Simulation summary

[EAM (force field)] PdNi5 in P-6m2: lowest ω_opt(Γ) (< 0 if imaginary) = 53.11 1/cm
[PET-OMAD-S+D3(BJ) (machine-learned potential)] trigonal GaIn₃Se₄ in P3m1: lowest ω_opt(Γ) (< 0 if imaginary) = 17.95 1/cm
[PET-OMat-S+D3(BJ) (machine-learned potential)] monoclinic AsTaBr₈ in P2/m: lowest ω_opt(Γ) (< 0 if imaginary) = -59.98 1/cm
[PBE] rhombohedral AlInAsSb in R3m, same cell size and shape as GaAlAsSb: lowest ω_opt(Γ) (< 0 if imaginary) = 25.06 1/cm
[EAM (force field)] hexagonal CuTa in P6̄m2: lowest ω_opt(Γ) (< 0 if imaginary) = 74.56 1/cm
[LDA] cubic SnSi₇ in P4̄3m, -1% equibiaxial strain in (001): lowest ω_opt(Γ) (< 0 if imaginary) = 88.17 1/cm
[PBE] cubic TaBaO₃ in Pm3̄m, +3% equibiaxial strain in (111): lowest ω_opt(Γ) (< 0 if imaginary) = 93.38 1/cm
[PET-OMat-S (machine-learned potential)] rhombohedral AlFe₃O₆ in R3: lowest ω_opt(Γ) (< 0 if imaginary) = 180.5 1/cm
[PET-OMAD-S (machine-learned potential)] ZrTiO4 in Cmmm, +0.8% biaxial strain in the (100) plane: lowest ω_opt(Γ) (< 0 if imaginary) = -210.2 1/cm
[PET-OMAD-S (machine-learned potential)] orthorhombic HfTiS₄ in Cmmm: lowest ω_opt(Γ) (< 0 if imaginary) = 38.88 1/cm
[PBEsol] rhombohedral Zn₃CdS₂Se₂ in R3m, +2.4% equibiaxial strain in (112̄0): lowest ω_opt(Γ) (< 0 if imaginary) = 39.52 1/cm
[PBE] cubic TlLa₃ in Pm3̄m: lowest ω_opt(Γ) (< 0 if imaginary) = 33.85 1/cm
[PET-OMat-S (machine-learned potential)] Co3GeSi2 in Cmmm: lowest ω_opt(Γ) (< 0 if imaginary) = 17.95 1/cm
[PET-OMat-S (machine-learned potential)] TaNbCN in Pmm2, -1.2% biaxial strain in the (010) plane: lowest ω_opt(Γ) (< 0 if imaginary) = 173.9 1/cm
[PBEsol] cubic perovskite MoPbO₃ in Pm3̄m: lowest ω_opt(Γ) (< 0 if imaginary) = 45.97 1/cm
[PET-OMAD-S (machine-learned potential)] tetragonal CdSnS₂ in P4/mmm: lowest ω_opt(Γ) (< 0 if imaginary) = 52.52 1/cm
[GFN1-xTB (tight binding)] Ga3AlN4 in P3m1: lowest ω_opt(Γ) (< 0 if imaginary) = 72.45 1/cm
[PBE] trirutile MgSb₂O₆, -1.5% equibiaxial strain in (001): lowest ω_opt(Γ) (< 0 if imaginary) = 105.9 1/cm
[LDA] ZrS₂, two-dimensional (2D) nanosheet, uniaxially strained by -1.5% along a shortest lattice vector: lowest ω_opt(Γ) (< 0 if imaginary) = 160.9 1/cm
[vdW-DF-cx] AlCu in P4/mmm, +0.75% biaxial strain in the (001) plane: lowest ω_opt(Γ) (< 0 if imaginary) = 236.7 1/cm
[PET-OMat-S (machine-learned potential)] NaFeAs in P4/nmm, +2% uniaxial strain along [001]: lowest ω_opt(Γ) (< 0 if imaginary) = 119.3 1/cm
[r²SCAN] cubic CsGeI₃: lowest ω_opt(Γ) (< 0 if imaginary) = -93.00 1/cm
[vdW-DF2] cubic ScF₃: lowest ω_opt(Γ) (< 0 if imaginary) = 143.3 1/cm
[PET-MAD-S 1.6 (machine-learned potential)] rhombohedral Mg₂BVO₆ in R3: lowest ω_opt(Γ) (< 0 if imaginary) = 211.7 1/cm
[MACE-MPA-0 (machine-learned potential)] orthorhombic SiZr₂TiO₈ in Pmm2: lowest ω_opt(Γ) (< 0 if imaginary) = -117.5 1/cm
[MACE-MPA-0+D3(BJ) (machine-learned potential)] monoclinic SnSiO₄ in C2/c: lowest ω_opt(Γ) (< 0 if imaginary) = -141.1 1/cm
[PET-OMAD-S+D3(BJ) (machine-learned potential)] InAlPSb in Pmm2, -2% uniaxial strain along [001]: lowest ω_opt(Γ) (< 0 if imaginary) = 54.66 1/cm
[PET-OMAD-S (machine-learned potential)] In3GaP2As2 in Pmm2: lowest ω_opt(Γ) (< 0 if imaginary) = 51.38 1/cm
[rev-vdW-DF2] tetragonal SnAl₂ in I4/mmm (remark: doubtful: it relaxed to a cell whose proportions differ from the given one's by over 8%): lowest ω_opt(Γ) (< 0 if imaginary) = -35.64 1/cm
[SevenNet-0 (machine-learned potential)] orthorhombic Pt₂CoFe in Pmmm: lowest ω_opt(Γ) (< 0 if imaginary) = 74.67 1/cm
[PBE+D3(BJ)] monoclinic In₄S₃Se₃ in P2/m: lowest ω_opt(Γ) (< 0 if imaginary) = -103.0 1/cm
[SevenNet-l3i5 (machine-learned potential)] tetragonal Ti₂SrPbO₆ in P4mm: lowest ω_opt(Γ) (< 0 if imaginary) = -73.83 1/cm